Calculated properties

## cesium lithium sulfide CsLiS (P6₃/mmc)
HSE06@PBE results
calculated VBM–CBM gap: 3.25 eV